We ran r2SCAN on a (20-1) slab of monoclinic IrCo2 in Cm (CoIr2-terminated, with 3 Co beneath) and found that its work function φ is 5.24 eV.

We ran r2SCAN on a (110) slab of tetragonal V5S4 in I4/m (S-terminated, with V beneath) and found that its work function φ is 3.72 eV.

When a (100) slab of monoclinic Ni7Si8 in P2/m (terminated by half a plane of Ni, with Ni and Si beneath) is calculated with r2SCAN, the work function φ is 4.69 eV.

When the (111) surface of TaV4W in F-43m (ending in W over V) is calculated with r2SCAN, the work function φ is 4.39 eV.

When the (100) surface of Ti3AlN in Pm-3m (ending in TiAl over Ti2N) is calculated with r2SCAN, the work function φ is 4.04 eV.

We ran r2SCAN on a (331) slab of monoclinic Ti5O2 in C2/c (Ti5O2-terminated, with Ti5O2 beneath) and found that its work function φ is 3.23 eV.

When a (010) slab of orthorhombic Bi4Pd4Sr3 in Immm (Bi4Pd4Sr3-terminated, with Bi4Pd4Sr3 beneath) is calculated with r2SCAN+rVV10, the work function φ is 3.79 eV.

When a (111) slab of orthorhombic CeSb2 in Cmce (Sb-terminated, with Ce and Ce beneath) is calculated with r2SCAN+rVV10, the work function φ is 3.87 eV.

When a (100) slab of cubic PbAgLi2 in F-43m (terminated by half a plane of LiAg, with LiPb beneath) is calculated with r2SCAN, the work function φ is 3.41 eV.

We ran r2SCAN on a (100) slab of cubic Cu4MgY in F-43m (terminated by 2 Cu, with Mg beneath) and found that its work function φ is 3.87 eV.

When a (100) slab of orthorhombic In6IrSr in Pmma (terminated by half a plane of In, with In beneath) is calculated with r2SCAN, the work function φ is 4.02 eV.

We ran r2SCAN+rVV10 on a (10-10) slab of hexagonal Bi5MgLa3 in P6_3/mcm (La-terminated, with Bi beneath) and found that its work function φ is 3.90 eV.

We ran r2SCAN on the (11-21) surface of Ni3N in P6322 (ending in 3 Ni over N) and found that its work function φ is 5.00 eV.

When a (101) slab of tetragonal Cu2DyGe2 in I4/mmm (terminated by half a plane of Dy, with Cu beneath) is calculated with r2SCAN, the work function φ is 3.28 eV.

We ran r2SCAN on the (10-10) surface of ScMgPd2Ga2 in P-3m1 (ending in half a plane of PdGa over PdGa) and found that its work function φ is 4.47 eV.

We ran r2SCAN on a (11-20) slab of rhombohedral Pt4Zr3 in R-3 (terminated by 2 Pt, with Zr beneath) and found that its work function φ is 4.48 eV.